Computed values

HSE06 gives Mg₂AgAlSe₄ (I4̄2m, No. 121) an enthalpy of formation of -1.10 eV per atom.
SevenNet-l3i5 (machine-learned potential) gives ordered LaP₀.₂₅Sb₀.₇₅ (Cmmm, No. 65) an enthalpy of formation of -1.35 eV per atom.
HSE06 gives AuAgBiSe3 (P21/m) (remark: doubtful: it includes the strain energy of another functional's geometry) an enthalpy of formation of -0.11 eV per atom.
PBEsol predicts that BeCu3S4 (P-43m) has an enthalpy of formation of -0.43 eV per atom.
LDA gives W₃RuIr₂ (P4/mmm, No. 123) (remark: doubtful: it includes the strain energy of another functional's geometry) an enthalpy of formation of -0.17 eV per atom.
rev-vdW-DF2 gives Zr₄Pt₄SnGeSi₂ (Pm, No. 6) (remark: doubtful: it includes the strain energy of another functional's geometry) an enthalpy of formation of -0.99 eV per atom.
LDA predicts that Li₃Ba₂NbN₄ (C2/c, No. 15) (remark: doubtful: it includes the strain energy of another functional's geometry) has an enthalpy of formation of -1.29 eV per atom.
MACE-MPA-0 (machine-learned potential) gives KAgO2 (Cmcm) an enthalpy of formation of -0.82 eV per atom.